{"compound": "F-doped Σ3 (112)[11̄0] symmetric tilt grain boundary in bcc Mo", "system": "lowest-energy interstitial site, one solute atom per 0.73 nm²", "method": "r2SCAN meta-GGA", "remark": "this method missed its lab check", "solute segregation energy, referenced to a substitutional site in bulk Mo (negative values favour segregation) [eV]": -0.98}